First-principles data

With transition-state theory on r2SCAN+rVV10, we obtain for the reaction HfCl4 → HfCl3* + Cl* at a full inhibitor layer of aniline (bound by aniline + OH* → C6H6N* + H2O; 3.8 per nm²) on model Ru native oxide: disordered RuO2 overlayer on Ru(0001), 3.8 OH per nm² (surface cell area 1.57 nm², p = 10 Pa) (remark: not checked against measurements; from a constrained structure, not a true saddle; one patch of a glass that a learned potential made; the top may be a constrained point on the way into the layer; with estimated vibrations) a log10 of the pre-exponential factor for the reaction from the adsorbed state in s⁻¹ at 250 °C of 13.5 and a log k (base 10, k in s⁻¹) for the surface reaction from the adsorbed state at 250 °C of 2.9.